Computed values

first-order saddle point on the gas-phase ligand-exchange pathway from Pt(CH2CHCH2)2 + Al(CH3)3 to Pt(CH2CHCH2)(CH3) + Al(CH2CHCH2)(CH3)2, singlet path by ωB97X-D3(BJ) → Al-C distance (forming bond) 2.27 Å, Al-C Mayer bond order (forming bond) 0.55
gaseous AlMe2(AsH3)⁻, singlet, anion of: (arsine)dimethylaluminium by ωB97X-D3(BJ) → Al-C distance (center to ligand) 2.048 Å, Al-As distance 2.722 Å, smallest As-Al-C angle 97 degrees, largest As-Al-C angle 98 degrees, C-Al-C angle 101 degrees
gaseous AlMe3(py), py: pyridine by PBE0-D3(BJ) → Al-C distance (centre to ligand) 1.981 Å, Al-N distance (centre to ligand) 2.057 Å, intrinsic atomic orbital charge on the central Al 1.06 e, Bader charge on the central Al 2.35 e
Al(CH3)3 + HCOOH → Al(HCOO)(CH3)2 + CH4 (gas-phase protonolysis) by ωB97X-D3(BJ) → Al-C distance (reacting bond in the first reactant) 1.96 Å, Al-C Mayer bond order (reacting bond in the first reactant) 1.05, Hirshfeld charge on the Al in the first reactant 0.59 e, H-O distance (reacting bond in the second reactant) 0.97 Å, H-O Mayer bond order (reacting bond in the second reactant) 0.95